Simulation summary

| crystal | system | theory | remark | result |
|---|---|---|---|---|
| (Be, Ge)-codoped w-AlN with Be on 16.7% and Ge on 16.7% of cation sites | stress-free, one quasi-random Al32Be8Ge8N48 cell, uniform polarization reversal through the layered hexagonal structure | LDA | not checked against measurements | ferroelectric switching barrier 295.3 meV per formula unit; relative energy of the reversed state (initial state = 0, dopants not redistributed) 0.1 meV per formula unit; c-axis spontaneous polarization, half the polarization change on switching 142.0 μC/cm2 |
| perovskite CaTiO3 with 2 Bi substituting for Ca and 1 Ca vacancy per 8 formula units | lowest arrangement found, stress-free, space group Pm, pseudocubic axes a ≤ b ≤ c | PBEsol | the same calculation in r2SCAN+rVV10 missed its lab check; the perovskite cell's tilts and polarity may come from its cation order; the cell is polar, so this may be a frozen ferroelectric's response | polar soft-mode frequency ωSM along a 72 cm^-1; soft TO mode frequency for E ∥ b 68 cm^-1; polar soft-mode frequency ωSM along c 68 cm^-1; fractional soft-mode contribution to ε_ion along a 0.28; b-axis soft-mode contribution normalized to the b-axis ionic dielectric constant 0.48; relative weight of the soft mode in the phonon part of the permittivity (E ∥ c) 0.17 |